First-principles data

Crystal  Case  Theory  Remark  Initial-state contribution to the Zn 1s binding energy shift from the average over Zn atoms in the defect-free film [eV]  Defect-induced initial-state shift in the Zn 1s binding energy of the same atom [eV]
amorphous In-Zn oxide (In:Zn = 1:3)  Zn atom (bonded to 4 O; 3.76 Å from the defect) at an O vacancy (charge 0; the missing O was bonded to 4 Zn; nearest metals Zn at 1.6 Å, Zn at 1.8 Å, Zn at 1.9 Å, Zn at 2.1 Å and Zn at 3.5 Å)  r2SCAN meta-GGA  not checked against measurements; a learned potential made the glass; with the core hole its sign may differ  0.09  0.07
amorphous gallium zinc oxide with an atomic Ga:Zn ratio of 2:1  Zn atom (bonded to 4 O; 3.72 Å from the defect) at interstitial H (charge +1; as a hydroxyl; nearest metals Ga at 2.3 Å, Ga at 2.4 Å, Ga at 2.6 Å, Zn at 2.6 Å and Zn at 3.0 Å)  r2SCAN meta-GGA  not checked against measurements; a learned potential made the glass; without the cell's charged background, about 0.2 eV higher per unit of positive charge; with the core hole its sign may differ  -0.38  0.08
amorphous gallium zinc oxide with an atomic Ga:Zn ratio of 1:5  Zn atom (bonded to 4 O; 3.71 Å from the defect) at an O vacancy holding two H (charge 0; as two H on metals; the missing O was bonded to 4 Zn; nearest metals Zn at 1.6 Å, Zn at 2.1 Å, Zn at 2.1 Å, Zn at 2.7 Å and Zn at 3.5 Å)  r2SCAN meta-GGA  not checked against measurements; a learned potential made the glass; includes a lasting rearrangement of the glass; with the core hole its sign may differ  -0.16  0.20
amorphous Ga-Zn oxide (Ga:Zn = 1:1)  Zn atom (neighbours O at 1.84, 1.86 and 2.05 Å; nearest metal Zn at 2.67 Å; 2.53 Å from the defect) at an O vacancy (charge +2; the missing O was bonded to 2 Ga and 1 Zn; nearest metals Ga at 2.0 Å, Ga at 2.1 Å, Zn at 2.5 Å, Ga at 3.3 Å and Ga at 3.4 Å)  r2SCAN meta-GGA  not checked against measurements; a learned potential made the glass; without the cell's charged background, about 0.2 eV higher per unit of positive charge; with the core hole its sign may differ  1.24  1.20
amorphous indium zinc oxide with an atomic In:Zn ratio of 1:5  Zn atom (bonded to 4 O; 3.04 Å from the defect) at interstitial H (charge -1; as a hydroxyl; nearest metals Zn at 2.3 Å, Zn at 2.5 Å, Zn at 2.5 Å, Zn at 2.5 Å and In at 2.8 Å)  r2SCAN meta-GGA  not checked against measurements; a learned potential made the glass; it may ionize in a larger cell; metals trap two of the electrons, and in HSE06 such forms are almost never as stable as charge +1; includes a lasting rearrangement of the glass; without the cell's charged background, about 0.2 eV higher per unit of positive charge; with the core hole its sign may differ  -0.24  -0.16
amorphous In-Ga-Zn oxide (In:Ga:Zn = 3:2:1)  Zn atom (bonded to 4 O; 2.76 Å from the defect) at an O vacancy holding one H (charge -1; as H on metal; the missing O was bonded to 2 In and 2 Ga; nearest metals Ga at 1.6 Å, In at 2.1 Å, Ga at 2.2 Å, In at 2.8 Å and Zn at 3.4 Å)  r2SCAN meta-GGA  not checked against measurements; a learned potential made the glass; it may ionize in a larger cell; metals trap two of the electrons, and in HSE06 such forms are almost never as stable as charge +1; without the cell's charged background, about 0.2 eV higher per unit of positive charge; with the core hole its sign may differ  -0.25  -0.01
amorphous In-Ga-Zn-O (In:Ga:Zn = 1:3:2)  Zn atom (bonded to 4 O; 3.59 Å from the defect) at an O vacancy with one H 3.6 Å away (charge -1; as H on metal; the missing O was bonded to 1 Ga and 3 Zn; the metals nearest to the vacant site are Zn at 1.2 Å, Ga at 1.6 Å, Zn at 2.4 Å, Ga at 3.0 Å and Ga at 3.5 Å)  r2SCAN meta-GGA  not checked against measurements; a learned potential made the glass; metals trap two of the electrons, and in HSE06 such forms are almost never as stable as charge +1; without the cell's charged background, about 0.2 eV higher per unit of positive charge; with the core hole its sign may differ  -0.55  -0.42
amorphous In-Ga-Zn oxide (In:Ga:Zn = 1:3:6)  Zn atom (bonded to 3 O; 3.12 Å from the defect) at interstitial H (charge +1; as a hydroxyl; nearest metals Ga at 2.5 Å, Zn at 2.6 Å, In at 3.0 Å, Zn at 3.0 Å and Zn at 3.1 Å)  r2SCAN meta-GGA  not checked against measurements; a learned potential made the glass; without the cell's charged background, about 0.2 eV higher per unit of positive charge; with the core hole its sign may differ  0.75  0.08
amorphous indium zinc oxide with an atomic In:Zn ratio of 2:1  Zn atom (bonded to 3 O and 1 H; to 4 O without the defect; 1.72 Å from the defect) at an O vacancy holding one H (charge +1; as H on metal; the missing O was bonded to 2 In and 2 Zn; nearest metals Zn at 1.8 Å, Zn at 2.0 Å, In at 2.1 Å, In at 3.0 Å and In at 3.7 Å)  r2SCAN meta-GGA  not checked against measurements; a learned potential made the glass; includes a lasting rearrangement of the glass; without the cell's charged background, about 0.2 eV higher per unit of positive charge; with the core hole its sign may differ  0.81  0.79
amorphous In-Ga-Zn-O (In:Ga:Zn = 5:1:3)  Zn atom (bonded to 4 O; 3.65 Å from the defect) at an O vacancy (charge +2; the missing O was bonded to 2 In and 1 Ga; nearest metals In at 1.4 Å, In at 2.5 Å, Zn at 2.9 Å, Ga at 3.0 Å and Zn at 3.3 Å)  r2SCAN meta-GGA  not checked against measurements; a learned potential made the glass; includes a lasting rearrangement of the glass; without the cell's charged background, about 0.2 eV higher per unit of positive charge; with the core hole its sign may differ  0.18  -0.29
amorphous In-Ga-Zn-O (In:Ga:Zn = 2:1:3)  Zn atom (bonded to 3 O; 3.88 Å from the defect) at interstitial H (charge -1; as H on metal; nearest metals Ga at 1.6 Å, Zn at 1.9 Å, Zn at 3.1 Å, In at 3.2 Å and In at 3.3 Å)  r2SCAN meta-GGA  not checked against measurements; a learned potential made the glass; usually not the lowest form at this charge; includes a lasting rearrangement of the glass; without the cell's charged background, about 0.2 eV higher per unit of positive charge; with the core hole its sign may differ  0.54  0.02
amorphous indium zinc oxide with an atomic In:Zn ratio of 5:1  Zn atom (bonded to 4 O; 3.55 Å from the defect) at an O vacancy (charge 0; the missing O was bonded to 3 In; nearest metals In at 1.8 Å, In at 1.9 Å, In at 2.2 Å, Zn at 3.4 Å and Zn at 3.5 Å)  r2SCAN meta-GGA  not checked against measurements; a learned potential made the glass; it may ionize in a larger cell; includes a lasting rearrangement of the glass; with the core hole its sign may differ  0.42  0.17
amorphous In-Ga-Zn-O (In:Ga:Zn = 1:1:2)  Zn atom (bonded to 3 O; 3.01 Å from the defect) at an O vacancy holding one H (charge -1; as H on metal; the missing O was bonded to 1 In, 1 Ga and 2 Zn; nearest metals In at 1.7 Å, Zn at 2.1 Å, Zn at 2.2 Å, Ga at 2.6 Å and Ga at 3.5 Å)  r2SCAN meta-GGA  not checked against measurements; a learned potential made the glass; metals trap two of the electrons, and in HSE06 such forms are almost never as stable as charge +1; without the cell's charged background, about 0.2 eV higher per unit of positive charge; with the core hole its sign may differ  0.55  -0.31
amorphous gallium zinc oxide with an atomic Ga:Zn ratio of 5:1  Zn atom (neighbours O at 1.99, 2.01, 2.04, 2.06 and 2.36 Å; nearest metal Ga at 2.97 Å; 3.09 Å from the defect) at interstitial H (charge +1; as a hydroxyl; nearest metals Ga at 2.4 Å, Ga at 2.4 Å, Ga at 2.5 Å, Ga at 2.9 Å and Zn at 3.1 Å)  r2SCAN meta-GGA  not checked against measurements; a learned potential made the glass; without the cell's charged background, about 0.2 eV higher per unit of positive charge; with the core hole its sign may differ  0.12  0.57
underdense amorphous InGaZnO₄ of density 5.53 g/cm³  Zn atom (bonded to 4 O; to 5 O without the defect; 3.13 Å from the defect) at an O vacancy holding one H (charge -1; as H on metal; the missing O was bonded to 3 In and 1 Zn; nearest metals Zn at 2.1 Å, In at 2.3 Å, In at 2.5 Å, In at 2.5 Å and In at 2.8 Å)  r2SCAN meta-GGA  not checked against measurements; a learned potential made the glass; it may ionize in a larger cell; metals trap two of the electrons, and in HSE06 such forms are almost never as stable as charge +1; without the cell's charged background, about 0.2 eV higher per unit of positive charge; with the core hole its sign may differ  -0.11  0.00
amorphous indium zinc oxide with an atomic In:Zn ratio of 1:2  Zn atom (bonded to 4 O; 4.00 Å from the defect) at interstitial H (charge -1; as H on metal; nearest metals Zn at 1.6 Å, In at 2.2 Å, Zn at 2.4 Å, Zn at 3.1 Å and In at 3.3 Å)  r2SCAN meta-GGA  not checked against measurements; a learned potential made the glass; usually not the lowest form at this charge; without the cell's charged background, about 0.2 eV higher per unit of positive charge; with the core hole its sign may differ  -0.10  -0.16
amorphous Ga-Zn oxide (Ga:Zn = 1:2)  Zn atom (bonded to 3 O; to 4 O without the defect; 2.82 Å from the defect) at an O vacancy with one H 3.8 Å away (charge -1; as H on metal; the missing O was bonded to 2 Ga and 1 Zn; the metals nearest to the vacant site are Zn at 1.7 Å, Ga at 1.8 Å, Zn at 2.1 Å, Zn at 2.4 Å and Zn at 2.8 Å)  r2SCAN meta-GGA  not checked against measurements; a learned potential made the glass; metals trap two of the electrons, and in HSE06 such forms are almost never as stable as charge +1; without the cell's charged background, about 0.2 eV higher per unit of positive charge; with the core hole its sign may differ  1.01  0.32
amorphous In-Ga-Zn-O (In:Ga:Zn = 5:1:6)  Zn atom (bonded to 4 O; 2.43 Å from the defect) at interstitial H (charge -1; as a hydroxyl; nearest metals Zn at 2.4 Å, Zn at 2.4 Å, In at 2.6 Å, In at 2.7 Å and Ga at 3.1 Å)  r2SCAN meta-GGA  not checked against measurements; a learned potential made the glass; it may ionize in a larger cell; metals trap two of the electrons, and in HSE06 such forms are almost never as stable as charge +1; without the cell's charged background, about 0.2 eV higher per unit of positive charge; with the core hole its sign may differ  -0.22  -0.34
amorphous In-Ga-Zn-O (In:Ga:Zn = 1:1:4)  Zn atom (bonded to 4 O; 2.29 Å from the defect) at an O vacancy (charge +2; the missing O was bonded to 1 Ga and 3 Zn; nearest metals Ga at 1.8 Å, Zn at 2.0 Å, Zn at 2.3 Å, Zn at 2.5 Å and Ga at 2.9 Å)  r2SCAN meta-GGA  not checked against measurements; a learned potential made the glass; without the cell's charged background, about 0.2 eV higher per unit of positive charge; with the core hole its sign may differ  0.39  0.35
amorphous In-Ga-Zn-O (In:Ga:Zn = 3:1:1)  Zn atom (bonded to 4 O; 2.98 Å from the defect) at an O vacancy with one H 3.6 Å away (charge -1; as H on metal; the missing O was bonded to 2 In and 1 Zn; the metals nearest to the vacant site are In at 1.6 Å, In at 2.1 Å, In at 2.2 Å, Zn at 2.6 Å and Zn at 3.1 Å)  r2SCAN meta-GGA  not checked against measurements; a learned potential made the glass; it may ionize in a larger cell; metals trap two of the electrons, and in HSE06 such forms are almost never as stable as charge +1; without the cell's charged background, about 0.2 eV higher per unit of positive charge; with the core hole its sign may differ  -0.12  0.05
amorphous In-Ga-Zn-O (In:Ga:Zn = 1:4:1)  Zn atom (bonded to 4 O; 2.46 Å from the defect) at an O vacancy (charge +2; the missing O was bonded to 2 Ga and 1 Zn; nearest metals Ga at 2.2 Å, Zn at 2.5 Å, Ga at 2.9 Å, Ga at 3.0 Å and Ga at 3.2 Å)  r2SCAN meta-GGA  not checked against measurements; a learned potential made the glass; includes a lasting rearrangement of the glass; without the cell's charged background, about 0.2 eV higher per unit of positive charge; with the core hole its sign may differ  0.13  -0.11
amorphous In-Ga-Zn-O (In:Ga:Zn = 1:2:1)  Zn atom (bonded to 4 O; 3.30 Å from the defect) at interstitial H (charge +1; as a hydroxyl; nearest metals Ga at 2.3 Å, Ga at 2.6 Å, In at 2.7 Å, Ga at 2.8 Å and In at 3.0 Å)  r2SCAN meta-GGA  not checked against measurements; a learned potential made the glass; without the cell's charged background, about 0.2 eV higher per unit of positive charge; with the core hole its sign may differ  -0.14  0.06